At the r²SCAN with spin–orbit coupling level, electrons as charge carriers in Cu₂CdGeSe₃S (space group Cm) (remark: The undoped crystal's own electrons and holes change the coefficient by 10 μV/K or more up to 10¹⁸ per cm³ at 600 K and up to 10¹⁹ at 900 K, and the second set's often at heavier doping and lower temperature too. Those values hang on the gap, and on giving electrons and holes the same relaxation time. r2SCAN usually makes a gap too narrow. HSE06 gives these bands a gap of 0.97 eV) shows a Seebeck coefficient at 300 K and a carrier concentration of 1e+18 cm⁻³ of -170 uV/K, a Seebeck coefficient at 300 K and a carrier concentration of 1e+19 cm⁻³ of -60 uV/K and a Seebeck coefficient at 300 K and a carrier concentration of 1e+20 cm⁻³ of -40 uV/K.
At the r²SCAN with spin–orbit coupling level, electrons in LiBa2ReN4 (space group P21/m) shows a Seebeck coefficient at 300 K and a carrier concentration of 1e+18 cm⁻³ of -484 uV/K, a Seebeck coefficient at 300 K and a carrier concentration of 1e+19 cm⁻³ of -288 uV/K, a Seebeck coefficient at 300 K and a carrier concentration of 1e+20 cm⁻³ of -115 uV/K and a Seebeck coefficient at 300 K and a carrier concentration of 1e+21 cm⁻³ of -24 uV/K.